When HfTi2N2 (space group Immm) (pressure: 10 GPa) is calculated with r2SCAN, the lattice parameter a is 3.071 Å, the b is 4.061 Å, the c-axis length is 9.444 Å, the ρ is 8.521 g/cm³, the mean NN distance is 2.070 Å and the smallest first-neighbour distance of titanium is 2.039 Å.

When TiAu2 (space group I4/mmm) is calculated with r2SCAN, the lattice parameter a is 3.434 Å, the c-axis length is 8.582 Å, the ρ is 14.50 g/cm³, the mean NN distance is 2.808 Å and the mean bond length at the Ti site for 10-fold coordination is 2.823 Å. Experiment gives it a = 3.419, c = 8.514 Å (C11b).

When AlNbO4 (aluminum niobate) (space group P2/c) is calculated with r2SCAN, the lattice parameter a is 4.541 Å, the b is 5.450 Å, the c-axis length is 4.867 Å, the ρ is 5.072 g/cm³, the mean NN distance is 1.891 Å and the β angle of the conventional unit cell is 91.88 deg.

We ran r2SCAN on TiW (space group P4/nmm) and found that its lattice parameter a is 3.166 Å, its c-axis length is 6.514 Å, its ρ is 11.79 g/cm³ and its mean NN distance is 2.725 Å.

We ran HSE06 on LaNbS4 (space group P2/c) and found that its lattice parameter a is 6.424 Å, its b is 6.759 Å, its c-axis length is 6.664 Å, its ρ is 4.250 g/cm³, its mean NN distance is 2.467 Å and its β angle of the conventional unit cell is 103.5 deg.

When Ti2S2SeTe (space group P3m1) is calculated with r²SCAN+rVV10, the lattice parameter a is 3.518 Å, the c-axis length is 12.21 Å, the ρ is 4.647 g/cm³ and the mean NN distance is 2.520 Å.

We ran r2SCAN on NaAlAsH (space group P63mc) (at 12 GPa) and found that its lattice parameter a is 3.825 Å, its c-axis length is 9.461 Å, its ρ is 3.488 g/cm³, its mean NN distance is 1.963 Å, its smallest first-neighbour distance of aluminum is 1.610 Å and its maximum first-shell Al–neighbour separation r_max is 1.610 Å.

When PdAuIn2 (space group P-3m1) ((0001) plane strained biaxially by +3%) is calculated with r2SCAN, the lattice parameter a is 4.357 Å, the c-axis length is 5.387 Å, the ρ is 9.994 g/cm³, the mean NN distance is 2.748 Å, the smallest first-neighbour distance of indium is 2.801 Å and the maximum first-shell In–neighbour separation r_max is 2.909 Å.